According to Tersoff (force field), 4H-SiC [P63mc] (+1% biaxial strain in the (10-10) plane, other dimensions held) has an elastic strain energy of 3.678 meV per atom and a mean in-plane stress (negative in compression) of 5.718 GPa. According to rev-vdW-DF2, Hf<sub>2</sub>P<sub>3</sub>I<sub>3</sub> [No. 6] (+2% biaxial strain in the (001) plane, other dimensions held) has an elastic strain energy of 4.843 meV per atom and a mean in-plane stress (negative in compression) of 1.190 GPa. According to r²SCAN, AlZr<sub>2</sub>NbO<sub>8</sub> [No. 82] (-3% uniaxial strain along [001], other dimensions held) has an elastic strain energy of 11.51 meV per atom and a uniaxial stress (+ tensile, − compressive) of -11.46 GPa. At the GGA-PBEsol level, Cs<sub>6</sub>ZnSnS<sub>6</sub> [No. 8] (+2.4% biaxial strain in the (100) plane, other dimensions held) shows an elastic strain energy of 4.078 meV per atom and a mean in-plane stress (negative in compression) of 0.773 GPa. At the GGA-PBEsol level, tetragonal BaTiO3 [P4mm] (+1% uniaxial strain along [001]) shows an elastic strain energy of 0.277 meV per atom and a uniaxial stress (+ tensile, − compressive) of 0.894 GPa. According to SevenNet-0+D3(BJ) (machine-learned potential), Cd<sub>3</sub>In<sub>2</sub>GeO<sub>8</sub> [No. 8] (-1.5% biaxial strain in the (001) plane) has an elastic strain energy of 2.667 meV per atom and a mean in-plane stress (negative in compression) of -2.102 GPa. At the PET-OMAD-S (machine-learned potential) level, YLuO<sub>3</sub> [No. 156] (-3% biaxial strain in the (0001) plane, other dimensions held) shows an elastic strain energy of 21.31 meV per atom and a mean in-plane stress (negative in compression) of -11.81 GPa. At the PET-MAD-S 1.6 (machine-learned potential) level, AlPO4 [I-4] (+2% biaxial strain in the (001) plane, other dimensions held) shows an elastic strain energy of 2.036 meV per atom and a mean in-plane stress (negative in compression) of 1.005 GPa. At the PET-OMAD-S+D3(BJ) (machine-learned potential) level, ordered Sb<sub>2</sub>Se<sub>1.5</sub>Te<sub>1.5</sub> [No. 6] (-2% uniaxial strain along [100]) shows an elastic strain energy of 1.343 meV per atom and a uniaxial stress (+ tensile, − compressive) of -0.799 GPa. At the rigid-ion Morse (force field) level, ZnSiO3 [Cm] (+2% uniaxial strain along [001], other dimensions held) shows an elastic strain energy of 2.797 meV per atom and a uniaxial stress (+ tensile, − compressive) of 4.299 GPa. At the SevenNet-0+D3(BJ) (machine-learned potential) level, CdInAlO4 [R3m] (-2% uniaxial strain along [11-20]) shows an elastic strain energy of 1.860 meV per atom and a uniaxial stress (+ tensile, − compressive) of -2.401 GPa. At the Tersoff (force field) level, GeSi2 [Cm] (-1% uniaxial strain along [100]) shows an elastic strain energy of 0.917 meV per atom and a uniaxial stress (+ tensile, − compressive) of -1.393 GPa. At the PET-OMat-S (machine-learned potential) level, a freestanding sheet of tungsten ditelluride (+2% uniaxial strain in its plane, at right angles to a shortest lattice vector) shows an elastic strain energy of 4.601 meV per atom and a 2D uniaxial stress σ (positive in tension) of 2.021 N/m. According to PET-OMat-S+D3(BJ) (machine-learned potential), a freestanding sheet of ZrTiS<sub>2</sub>Se<sub>2</sub> (+2% uniaxial strain in its plane, at right angles to a shortest lattice vector) has an elastic strain energy of 3.039 meV per atom and a 2D uniaxial stress σ (positive in tension) of 1.301 N/m. According to revPBE+D3, MgCdZnO3 [P3m1] (+4.5% uniaxial strain along [0001]) has an elastic strain energy of 13.60 meV per atom and a uniaxial stress (+ tensile, − compressive) of 7.409 GPa. According to MEAM (force field), CuZr [No. 63] (+3% uniaxial strain along [001], other dimensions held) (remark: doubtful: it relaxed to a cell whose proportions differ from the given one's by over 8%) has an elastic strain energy of 7.649 meV per atom and a uniaxial stress (+ tensile, − compressive) of 4.542 GPa. At the optB88-vdW level, boron nitride [No. 187] (+2% biaxial strain in the (0001) plane) shows an elastic strain energy of 22.72 meV per atom and a mean in-plane stress (negative in compression) of 19.71 GPa. At the GGA-PBEsol level, Y<sub>2</sub>Sc<sub>3</sub>N<sub>5</sub> [No. 12] (-1.5% uniaxial strain along [100]) shows an elastic strain energy of 3.134 meV per atom and a uniaxial stress (+ tensile, − compressive) of -5.096 GPa. At the SevenNet-0 (machine-learned potential) level, Nb4AsP3 [C2] (+0.8% biaxial strain in the (001) plane) shows an elastic strain energy of 1.691 meV per atom and a mean in-plane stress (negative in compression) of 2.019 GPa. According to GFN1-xTB (tight binding), In<sub>2</sub>Ga<sub>2</sub>N<sub>3</sub>As [No. 6] (-1.5% uniaxial strain along [100]) has an elastic strain energy of 1.167 meV per atom and a uniaxial stress (+ tensile, − compressive) of -1.519 GPa. At the GFN1-xTB (tight binding) level, Ti<sub>7</sub>V [No. 187] (+2% biaxial strain in the (0001) plane, other dimensions held) shows an elastic strain energy of 18.71 meV per atom and a mean in-plane stress (negative in compression) of 6.295 GPa. According to MACE-MPA-0 (machine-learned potential), TaTi<sub>2</sub>C<sub>2</sub>Si [No. 156] (+3% shear strain between [1-100] and [11-20]) has an elastic strain energy of 4.688 meV per atom and a shear stress σ<sub>s</sub> of 4.075 GPa. At the EAM (force field) level, Co<sub>2</sub>Ni<sub>3</sub>Cu<sub>3</sub> [No. 99] (+1% biaxial strain in the (110) plane) shows an elastic strain energy of 1.070 meV per atom and a mean in-plane stress (negative in compression) of 1.470 GPa. According to GGA-PBE, Ag<sub>4</sub>AlVO<sub>6</sub> [No. 22] (+1% uniaxial strain along [010]) has an elastic strain energy of 0.141 meV per atom and a uniaxial stress (+ tensile, − compressive) of 0.518 GPa.